Simulation summary

Q: What does band alignment (HSE06, as a correction to r2SCAN) give for a (0 0 1)-oriented CdCaO2 surface in I4_1/amd (against: water)?
A: The HER driving force of conduction-band electrons at pH 7 from HSE06 is 1.73 eV, the VBM offset below the O₂/H₂O redox level at pH 7 (HSE06) is -0.40 eV and the min(HER margin, OER margin) at pH = 7 from HSE06 is -0.40 eV.

Q: What does band alignment (HSE06, as a correction to r2SCAN) give for a (0 1 0)-oriented AlIn3N4 surface in Pmn2_1 (against: water)?
A: The HER driving force of conduction-band electrons at pH 7 from HSE06 is -0.12 eV, the VBM offset below the O₂/H₂O redox level at pH 7 (HSE06) is 0.55 eV and the min(HER margin, OER margin) at pH = 7 from HSE06 is -0.12 eV.